Computed values

Calculations on CrPt6Zn [P4/mmm, tetragonal] with r2SCAN meta-GGA yield a plasma energy of 3.83 eV, a √⟨v_F²⟩ of 2.47 ×10⁵ m/s, a ρ_0λ product of 10.4 ×10⁻¹⁶ Ω m², a minimum plasma energy ħω_p of 3.20 eV, a ħω_p (max) of 4.11 eV and a product of bulk resistivity and mean free path (ρ_0λ) along the optimal axis of 9.03 ×10⁻¹⁶ Ω m².
Calculations on Bi2GeLa5 [Pbam, orthorhombic] with r2SCAN+rVV10 yield a plasma energy of 1.60 eV, a √⟨v_F²⟩ of 1.89 ×10⁵ m/s, a ρ_0λ product of 39.3 ×10⁻¹⁶ Ω m², a minimum plasma energy ħω_p of 1.15 eV, a ħω_p (max) of 1.96 eV and a product of bulk resistivity and mean free path (ρ_0λ) along the optimal axis of 28.8 ×10⁻¹⁶ Ω m².
Calculations on Au3MgZn4 [Immm, orthorhombic] with r2SCAN meta-GGA yield a plasma energy of 8.25 eV, a √⟨v_F²⟩ of 13.4 ×10⁵ m/s, a ρ_0λ product of 9.94 ×10⁻¹⁶ Ω m², a minimum plasma energy ħω_p of 8.02 eV, a ħω_p (max) of 8.57 eV and a product of bulk resistivity and mean free path (ρ_0λ) along the optimal axis of 9.48 ×10⁻¹⁶ Ω m².
Calculations on YMnRh2 [Fm-3m] with r2SCAN meta-GGA yield a plasma energy of 4.56 eV, a √⟨v_F²⟩ of 5.43 ×10⁵ m/s, a ρ_0λ product of 13.7 ×10⁻¹⁶ Ω m² and a transport spin polarization P_t of -35 %.
Calculations on InNdRh [P-62m, hexagonal] with r2SCAN meta-GGA yield a plasma energy of 3.35 eV, a √⟨v_F²⟩ of 3.71 ×10⁵ m/s, a ρ_0λ product of 17.6 ×10⁻¹⁶ Ω m², a minimum plasma energy ħω_p of 2.82 eV, a ħω_p (max) of 4.22 eV and a product of bulk resistivity and mean free path (ρ_0λ) along the optimal axis of 11.3 ×10⁻¹⁶ Ω m².
With r2SCAN+rVV10, we obtain for Am2Cl8Fr [C2/m, monoclinic] a plasma energy of 0.50 eV, a √⟨v_F²⟩ of 0.66 ×10⁵ m/s, a ρ_0λ product of 142 ×10⁻¹⁶ Ω m², a minimum plasma energy ħω_p of 0.42 eV, a ħω_p (max) of 0.54 eV and a product of bulk resistivity and mean free path (ρ_0λ) along the optimal axis of 121 ×10⁻¹⁶ Ω m².
With r2SCAN meta-GGA, we obtain for Au4LaY [P4/mmm, tetragonal] a plasma energy of 4.73 eV, a √⟨v_F²⟩ of 6.47 ×10⁵ m/s, a ρ_0λ product of 14.9 ×10⁻¹⁶ Ω m², a minimum plasma energy ħω_p of 4.49 eV, a ħω_p (max) of 5.17 eV and a product of bulk resistivity and mean free path (ρ_0λ) along the optimal axis of 13.1 ×10⁻¹⁶ Ω m².
With r2SCAN meta-GGA, we obtain for Ca2Ir3NiSn4 [P-4m2, tetragonal] a plasma energy of 3.73 eV, a √⟨v_F²⟩ of 4.48 ×10⁵ m/s, a ρ_0λ product of 17.0 ×10⁻¹⁶ Ω m², a minimum plasma energy ħω_p of 2.53 eV, a ħω_p (max) of 4.20 eV and a product of bulk resistivity and mean free path (ρ_0λ) along the optimal axis of 13.6 ×10⁻¹⁶ Ω m².
Calculations on Rh4Sb3Sr2Zn [P-4m2, tetragonal] with r2SCAN meta-GGA yield a plasma energy of 3.51 eV, a √⟨v_F²⟩ of 4.01 ×10⁵ m/s, a ρ_0λ product of 17.7 ×10⁻¹⁶ Ω m², a minimum plasma energy ħω_p of 3.12 eV, a ħω_p (max) of 3.70 eV and a product of bulk resistivity and mean free path (ρ_0λ) along the optimal axis of 15.7 ×10⁻¹⁶ Ω m².
Calculations on Co5CuPt6 [Cmmm, orthorhombic] with r2SCAN meta-GGA yield a plasma energy of 5.78 eV, a √⟨v_F²⟩ of 5.10 ×10⁵ m/s, a ρ_0λ product of 10.4 ×10⁻¹⁶ Ω m², a minimum plasma energy ħω_p of 5.18 eV, a ħω_p (max) of 6.14 eV and a product of bulk resistivity and mean free path (ρ_0λ) along the optimal axis of 8.77 ×10⁻¹⁶ Ω m².
Calculations on CdF12Na6 [R-3, rhombohedral] with r2SCAN meta-GGA yield a plasma energy of 0.85 eV, a √⟨v_F²⟩ of 1.32 ×10⁵ m/s, a ρ_0λ product of 92.2 ×10⁻¹⁶ Ω m², a minimum plasma energy ħω_p of 0.68 eV, a ħω_p (max) of 0.92 eV and a product of bulk resistivity and mean free path (ρ_0λ) along the optimal axis of 79.6 ×10⁻¹⁶ Ω m².
Calculations on Bi2CsPbTl [I-4m2, tetragonal] with r2SCAN+rVV10 yield a plasma energy of 2.00 eV, a √⟨v_F²⟩ of 4.62 ×10⁵ m/s, a ρ_0λ product of 59.2 ×10⁻¹⁶ Ω m², a minimum plasma energy ħω_p of 1.86 eV, a ħω_p (max) of 2.27 eV and a product of bulk resistivity and mean free path (ρ_0λ) along the optimal axis of 45.7 ×10⁻¹⁶ Ω m².
Calculations on Pt7Ti [I4/mmm, tetragonal] with r2SCAN meta-GGA yield a plasma energy of 4.05 eV, a √⟨v_F²⟩ of 3.35 ×10⁵ m/s, a ρ_0λ product of 12.0 ×10⁻¹⁶ Ω m², a minimum plasma energy ħω_p of 2.76 eV, a ħω_p (max) of 4.55 eV and a product of bulk resistivity and mean free path (ρ_0λ) along the optimal axis of 9.81 ×10⁻¹⁶ Ω m².
Calculations on Pd6SbTe2 [I4mm, tetragonal] with r2SCAN meta-GGA yield a plasma energy of 4.05 eV, a √⟨v_F²⟩ of 5.24 ×10⁵ m/s, a ρ_0λ product of 16.2 ×10⁻¹⁶ Ω m², a minimum plasma energy ħω_p of 1.59 eV, a ħω_p (max) of 4.83 eV and a product of bulk resistivity and mean free path (ρ_0λ) along the optimal axis of 11.5 ×10⁻¹⁶ Ω m².
Calculations on AgBa2Ga3Pt4 [P-4m2, tetragonal] with r2SCAN meta-GGA yield a plasma energy of 4.19 eV, a √⟨v_F²⟩ of 5.76 ×10⁵ m/s, a ρ_0λ product of 17.2 ×10⁻¹⁶ Ω m², a minimum plasma energy ħω_p of 2.80 eV, a ħω_p (max) of 4.74 eV and a product of bulk resistivity and mean free path (ρ_0λ) along the optimal axis of 13.6 ×10⁻¹⁶ Ω m².
Calculations on C3SSe4Y8 [R-3m, rhombohedral] with r2SCAN meta-GGA yield a plasma energy of 3.39 eV, a √⟨v_F²⟩ of 6.42 ×10⁵ m/s, a ρ_0λ product of 28.2 ×10⁻¹⁶ Ω m², a minimum plasma energy ħω_p of 3.13 eV, a ħω_p (max) of 3.51 eV and a product of bulk resistivity and mean free path (ρ_0λ) along the optimal axis of 26.8 ×10⁻¹⁶ Ω m².